DFT results

compound & space group & case & functional & remark & result \\
\hline
ordered Hf$_{0.5}$Zr$_{0.5}$O$_{2}$ & Pc, no. 7 & nearest-neighbor La$_\text{Hf}$–Sc$_\text{Hf}$ pair, polar orthorhombic phase, Hf and Zr in alternate (001) planes, charge -1, spin 1/2, about C1 symmetry, nucleus: O with 1 O at 2.08 Å, 2 Zr at 2.17 to 2.29 Å, 1 Hf at 2.20 Å and 1 Sc at 2.31 Å, 2.08 Å from the atom with the most spin & DFT-HSE06 & this charge is never the stable one & net p-electron spin within the atom's projector augmented-wave sphere 0.344 electrons \\
Si(100)-(2×1), with one H on each dimer atom & - & band of the rock of CH3 bonded to C (mixed with the motion of the slab's own bonds; skeletal bend at Mo bonded to three N and Si; the 5th highest in wavenumber of 5 such; one mode per cell) at the reacting site after the step Si-H* + Mo(NtBu)2(NMe2)2 → Si-Mo(NtBu)2(NMe2)* + HNMe2, 1.2 nm² cell & DFT-PBEsol & not checked against measurements; the product may have lower forms; less sure, as it couples to atoms that were held; rough, from few k-points & IR intensity per cell summed over both in-plane directions 0.1 km/mol \\
freestanding HfO$_{2}$ membrane with ($\bar{1}$11) faces and 6 cation layers, derived from the monoclinic P21/c polymorph & - & 2×1 cell, bare, doped with 2 Y for Hf and 1 O vacancy per 87 Å² cell, dopants in the outermost cation layer & one-shot HSE06 on r2SCAN+rVV10 orbitals and geometries & not checked against measurements; the k-mesh can miss a band edge & ionization energy of the surface near the dopants 7.07 eV; E$_{vac}$ − E$_{VBM}$ at the far surface 7.60 eV; electron affinity (EA) at the face closest to the dopants 1.71 eV; χ (surface far from the dopants) 2.24 eV; calculated band-gap energy (counting any surface states) 5.36 eV \\
W$_{2}$C & P$\bar{3}$1m, no. 162 & Bi in solid solution, rich limits set by the pure elements or spontaneous vacancies, ignoring other compounds & PBEsol on r2SCAN geometries & the same calculation in r2SCAN missed its lab check; this route is in doubt & equilibrium activation energy Q for diffusion via W vacancies in the W-rich limit, measured from its lowest-energy site 3.95 eV; activation energy for W-vacancy-mediated diffusion at equilibrium under C-rich conditions, referenced to the most stable site 3.85 eV \\
clean W(110) surface & - & band of the W-O stretch of O bonded to Mo and three W (mixed with the Mo-O stretch of O bonded to Mo and three W; the highest in wavenumber of 3 such; one mode per cell) at the reacting site after the step MoO2Cl* → MoO2* + Cl* (earlier: MoO2Cl2 dissociates at its bond to Cl), 1.1 nm² cell & r2SCAN+rVV10 & such values missed their lab check in r2SCAN+rVV10; other bonds also changed, which the equation doesn't show; the product may have lower forms & harmonic frequency 522 cm^-1 \\
Si$_{3}$H$_{8}$(ads) → SiH$_{3}$SiHSiH$_{3}$(ads) + H(ads) on Me-amd-precovered (3.2 nm⁻²) Co/Si-terminated CoSi(100) & - & 1.56 nm² cell, Me-amd: N,N'-dimethylacetamidinate & optB88-vdW//rev-vdW-DF2 & the same calculation in rev-vdW-DF2 missed its lab check on clean surfaces' barriers; the layer has a lower arrangement that the search missed; the barrier may be far too high, as the path may not begin at the reactant's lowest pose & TS energy vs. gas-phase reactant 0.72 eV \\
periodic bulk crystal of MnCl$_{2}$ & R-3m & etch reaction MnCl2(s) + 2 iPrOH(g) → Mn(OiPr)2(g) + 2 HCl(g) & rev-vdW-DF2//r2SCAN+rVV10 & only r2SCAN+rVV10 has a lab check's verdict & overall ΔE per removed atom 3.37 eV \\
In-Ga-Zn oxide (amorphous, 1:4:1 metal atomic ratio) & - & Zn atom (bonded to 5 O; to 4 O without the defect; 3.18 Å from the defect) at an O vacancy (charge +2; the missing O was bonded to 2 Ga and 1 Zn; nearest metals Ga at 2.1 Å, Ga at 2.4 Å, Ga at 2.8 Å, Ga at 3.0 Å and Zn at 3.2 Å) & DFT-r2SCAN & such values missed their lab check; a learned potential made the glass; the sign means little, as η is near 1 & zinc-67 quadrupolar coupling C_Q -30.5 MHz; electric field gradient asymmetry parameter 0.93 \\
zinc-blende SiC & - & point defect Pb$_\text{C}$, neutral & HSE06 (partly with r2SCAN force constants) + T-matrix & not checked against measurements & lowest resonance frequency in phonon scattering from the phase shifts, including broad resonances 3.0 THz \\
BH$_{3}$* → BH$_{2}$* + H* step on rhodium(111) carrying 2.5 preadsorbed N,N'-dimethylacetamidinate (Me-amd) ligands per nm² & - & 1.57 nm² cell, Me-amd: N,N'-dimethylacetamidinate & rev-vdW-DF2 & - & B-H bond length in the transition state (breaking bond) 2.09 Å; magnitude of the imaginary vibrational wavenumber at the saddle point, slab kept rigid 231 cm^-1; net Bader charge of the adsorbate at the transition state -0.02 e; ZPVE correction to the forward barrier height -0.06 eV \\
amorphous In-Zn oxide (In:Zn = 1:5) & - & Zn atom (bonded to 4 O at 1.91 to 2.04 Å) (the lower in coupling of 2 such), defect-free, quenched sample 4 & DFT-r2SCAN & such values missed their lab check; a learned potential made the glass & zinc-67 quadrupolar coupling C_Q 16.1 MHz; electric field gradient asymmetry parameter 0.76 \\
interstitial hydrogen near the interface between SiO$_{2}$ and Si(110) & - & 3.0 Å into the amorphous SiO2 from interface 2, bonded to 1 O at charge +1, bonded to 1 Si at charge -1, Fermi level at the VBM of Si, against H2 molecules & DFT-r2SCAN & one site in one model; its depth differs with its charge; not checked against measurements & defect formation energy E$_{f}$ for q = -1 2.64 eV \\
amorphous ternary oxide containing indium and zinc in a mole ratio of 5 to 1 & - & O atom (bonded to 3 In; 3.61 Å from the defect) at interstitial H (charge -1; as H on metal; nearest metals In at 1.7 Å, In at 2.5 Å, In at 3.1 Å, In at 3.3 Å and In at 3.4 Å) & DFT-r2SCAN & such values missed their lab check; a learned potential made the glass; usually not the lowest form at this charge; includes a lasting rearrangement of the glass; the sign means little, as η is near 1 & ¹⁷O QCC (C_Q) 2.98 MHz; electric field gradient asymmetry parameter 0.92 \\
rutile GeO$_{2}$ & - & point defect Hg$_\text{Ge}$, charge -1, spin 1/2, about D2h symmetry, nucleus: Ge with 6 O at 1.78 to 1.93 Å, 3.5 Å from the atom with the most spin, mean of 4 alike & PBEsol on HSE06 geometries & the isotropic part lacks core polarization & isotropic component of the germanium-73 hyperfine tensor 1.39 MHz; ⁷³Ge dipolar hyperfine constant T (A∥ = a$_{iso}$ + 2T) -0.04 MHz \\
bare m-HfO$_{2}$($\bar{1}$11) surface & - & one impact of a neutral 25 eV Kr atom, incident along the normal, aimed at a point 0.1 Å from the highest Hf atom, on a line that passes 1.69 Å from O at the top and 0.10 Å from Hf 0.9 Å below the top, slab at 0 K, at the moment of the greatest force on the projectile & r2SCAN molecular dynamics & one trajectory, not a mean & force experienced by the projectile 60.1 eV/Å; distance between the projectile and the nearest Hf atom 1.71 Å; depth of the incident particle beneath the highest host atom (negative when above) -0.73 Å \\
Ga_i in a-SiCN:H ([H] = 21 at.%) & - & charge +2, Fermi level at mid-gap, mean over cells' lowest sites & DD-PBE0 on r2SCAN geometries & not checked against measurements; the glass is a bond-switching model; the guest binds to a flaw of the glass in some cells; the glass settled further in some cells & E$_{sol}$ vs. isolated Ga atom -0.94 eV \\